Calculated properties

compound; space group; functional; field gradient Vzz (Ga) [×10²¹ V/m²]; field gradient's asymmetry (Ga); quadrupole coupling size (Ga) [MHz]; highest NQR line (Ga) [MHz]
Ga2Zn3Sc3; Cmcm, no. 63; r²SCAN; 4.36; 0.11; 18.0; 9.04